Calculated properties

## rhombohedral Ga₂In₃N₄As [R3m]
MACE-MPA-0 (machine-learned potential) results
Voigt–Reuss–Hill shear modulus: 41.24 GPa
Young's modulus E in the Hill approximation: 108.3 GPa
elastic tensor component C11: 158.1 GPa
elastic tensor component C12: 67.15 GPa
elastic tensor component C13: 61.46 GPa
elastic tensor component C33: 173.6 GPa

## trigonal MoSSe [P3̄m1]
PET-MAD-S 1.6+D3(BJ) (machine-learned potential) results
Voigt–Reuss–Hill shear modulus: 30.34 GPa
Young's modulus E in the Hill approximation: 74.20 GPa
elastic tensor component C11: 184.4 GPa
elastic tensor component C12: 38.42 GPa
elastic tensor component C13: 3.58 GPa
elastic tensor component C33: 44.32 GPa

## monoclinic intermetallic PtNi₅ [P2/m]
MEAM (force field) results
Voigt–Reuss–Hill shear modulus: 81.96 GPa
Young's modulus E in the Hill approximation: 216.3 GPa

## monoclinic Ti₂HfSiO₈ [C2/m]
MACE-MPA-0 (machine-learned potential) results
Voigt–Reuss–Hill shear modulus: 117.5 GPa
Young's modulus E in the Hill approximation: 298.2 GPa
ν_VRH: 0.269
polycrystalline longitudinal sound velocity: 8.057 km s⁻¹
vt (polycrystal): 4.527 km s⁻¹
Debye temperature from elastic wave velocities: 687.3 K

## tetragonal CSi₇ [P4̄m2]
DFT-PBEsol results
remark: doubtful
Voigt–Reuss–Hill shear modulus: 64.53 GPa
Young's modulus E in the Hill approximation: 161.0 GPa
elastic tensor component C11: 185.8 GPa
elastic tensor component C12: 59.85 GPa
elastic tensor component C13: 70.43 GPa
elastic tensor component C33: 183.3 GPa

## CsRbGeBrI5 [Imm2]
PET-OMAD-S (machine-learned potential) results
Voigt–Reuss–Hill shear modulus: 4.30 GPa
Young's modulus E in the Hill approximation: 11.62 GPa
ν_VRH: 0.352
polycrystalline longitudinal sound velocity: 1.974 km s⁻¹
vt (polycrystal): 0.943 km s⁻¹
Debye temperature from elastic wave velocities: 93.57 K

## PbCuO2 [P4/mmm]
MACE-MPA-0 (machine-learned potential) results
Voigt–Reuss–Hill shear modulus: 37.17 GPa
Young's modulus E in the Hill approximation: 99.58 GPa
elastic tensor component C11: 190.0 GPa
elastic tensor component C12: 103.9 GPa
elastic tensor component C13: 62.86 GPa
elastic tensor component C33: 127.7 GPa

## Heusler InAg₂Li
PET-OMat-S (machine-learned potential) results
Voigt–Reuss–Hill shear modulus: 19.02 GPa
Young's modulus E in the Hill approximation: 51.47 GPa
elastic tensor component C11: 68.12 GPa
elastic tensor component C12: 53.54 GPa
elastic tensor component C44: 35.34 GPa
ν_VRH: 0.353

## Nb3V2CN4 [Amm2]
PET-MAD-S 1.6 (machine-learned potential) results
Voigt–Reuss–Hill shear modulus: 205.2 GPa
Young's modulus E in the Hill approximation: 489.7 GPa
ν_VRH: 0.193
polycrystalline longitudinal sound velocity: 8.564 km s⁻¹
vt (polycrystal): 5.281 km s⁻¹
Debye temperature from elastic wave velocities: 801.8 K

## rhombohedral ordered Sc₀.₅In₀.₅N [R3̄m]
PET-OMat-S (machine-learned potential) results
Voigt–Reuss–Hill shear modulus: 94.41 GPa
Young's modulus E in the Hill approximation: 240.3 GPa
elastic tensor component C11: 342.0 GPa
elastic tensor component C12: 107.1 GPa
elastic tensor component C13: 92.45 GPa
elastic tensor component C33: 320.2 GPa

## orthorhombic titanium tungsten oxide (TiWO₅) [Pmn2₁]
PET-MAD-S 1.6 (machine-learned potential) results
Voigt–Reuss–Hill shear modulus: 51.26 GPa
Young's modulus E in the Hill approximation: 137.2 GPa
ν_VRH: 0.339
polycrystalline longitudinal sound velocity: 6.097 km s⁻¹
vt (polycrystal): 3.012 km s⁻¹
Debye temperature from elastic wave velocities: 427.2 K

## monoclinic scandium gallium nitride (Sc₅GaN₆) [C2/m]
PET-OMat-S (machine-learned potential) results
Voigt–Reuss–Hill shear modulus: 125.9 GPa
Young's modulus E in the Hill approximation: 310.0 GPa
ν_VRH: 0.231
polycrystalline longitudinal sound velocity: 8.806 km s⁻¹
vt (polycrystal): 5.208 km s⁻¹
Debye temperature from elastic wave velocities: 765.8 K

## rhombohedral ordered Hf₀.₅Zr₀.₅W₀.₅Mo₁.₅ [R3m]
PET-OMat-S (machine-learned potential) results
Voigt–Reuss–Hill shear modulus: 62.36 GPa
Young's modulus E in the Hill approximation: 168.9 GPa
elastic tensor component C11: 279.2 GPa
elastic tensor component C12: 152.2 GPa
elastic tensor component C13: 145.1 GPa
elastic tensor component C33: 300.0 GPa

## CsNaF2 [P4/mmm]
PBE+D3 results
Voigt–Reuss–Hill shear modulus: 15.02 GPa
Young's modulus E in the Hill approximation: 38.75 GPa
elastic tensor component C11: 51.10 GPa
elastic tensor component C12: 27.41 GPa
elastic tensor component C13: 14.56 GPa

## orthorhombic yttrium scandium indium nitride (YScInN₃) [Imm2]
DFT-PBE results
Voigt–Reuss–Hill shear modulus: 95.03 GPa
Young's modulus E in the Hill approximation: 239.6 GPa
ν_VRH: 0.261
polycrystalline longitudinal sound velocity: 6.920 km s⁻¹
vt (polycrystal): 3.938 km s⁻¹

## LaAl3O6 [R3], on the lattice of InAl3O6
MACE-MPA-0 (machine-learned potential) results
Voigt–Reuss–Hill shear modulus: 117.5 GPa
Young's modulus E in the Hill approximation: 302.7 GPa
elastic tensor component C11: 453.7 GPa
elastic tensor component C12: 168.1 GPa
elastic tensor component C13: 126.2 GPa
elastic tensor component C33: 401.4 GPa

## Cd2SeTe [P3m1]
PET-OMat-S (machine-learned potential) results
Voigt–Reuss–Hill shear modulus: 13.68 GPa
Young's modulus E in the Hill approximation: 36.70 GPa
relative energy vs. the R3m polymorph: 0.87 meV per atom

## rhombohedral ordered AlP₀.₂₅As₀.₇₅ [R3m]
MACE-MPA-0 (machine-learned potential) results
Voigt–Reuss–Hill shear modulus: 36.91 GPa
Young's modulus E in the Hill approximation: 97.05 GPa
elastic tensor component C11: 145.0 GPa
elastic tensor component C12: 62.79 GPa
elastic tensor component C13: 53.72 GPa
elastic tensor component C33: 154.5 GPa

## cubic intermetallic Al₃Ag [Pm3̄m], on the lattice of Pt3Ag
MACE-MPA-0 (machine-learned potential) results
Voigt–Reuss–Hill shear modulus: 16.71 GPa
Young's modulus E in the Hill approximation: 47.68 GPa
elastic tensor component C11: 149.3 GPa
elastic tensor component C12: 87.44 GPa
elastic tensor component C44: 10.78 GPa
ν_VRH: 0.426

## orthorhombic niobium zirconium titanium silicide (NbZrTi₂Si₈) [Amm2]
PET-MAD-S 1.6 (machine-learned potential) results
Voigt–Reuss–Hill shear modulus: 91.83 GPa
Young's modulus E in the Hill approximation: 223.6 GPa
ν_VRH: 0.217
polycrystalline longitudinal sound velocity: 7.370 km s⁻¹
vt (polycrystal): 4.428 km s⁻¹
Debye temperature from elastic wave velocities: 592.5 K

## skutterudite IrP₃
DFT-r2SCAN results
Voigt–Reuss–Hill shear modulus: 127.6 GPa
Young's modulus E in the Hill approximation: 310.8 GPa
elastic tensor component C11: 358.0 GPa
elastic tensor component C12: 96.15 GPa
elastic tensor component C44: 125.4 GPa

## Cs2GeF6 [Fm-3m]
DFT-PBE results
Voigt–Reuss–Hill shear modulus: 5.95 GPa
Young's modulus E in the Hill approximation: 15.77 GPa
elastic tensor component C11: 22.91 GPa
elastic tensor component C12: 11.20 GPa
elastic tensor component C44: 6.01 GPa

## trigonal scandium indium nitride (Sc₅InN₆) [P3̄m1]
MACE-MPA-0 (machine-learned potential) results
Voigt–Reuss–Hill shear modulus: 132.5 GPa
Young's modulus E in the Hill approximation: 320.8 GPa
elastic tensor component C11: 395.4 GPa
elastic tensor component C12: 100.4 GPa
elastic tensor component C13: 80.77 GPa
elastic tensor component C33: 350.4 GPa

## Hg3S2Se [Imm2]
r2SCAN+D3(BJ) results
remark: doubtful
Voigt–Reuss–Hill shear modulus: 13.07 GPa
Young's modulus E in the Hill approximation: 36.49 GPa
ν_VRH: 0.396
polycrystalline longitudinal sound velocity: 3.131 km s⁻¹
vt (polycrystal): 1.302 km s⁻¹
Debye temperature from elastic wave velocities: 146.7 K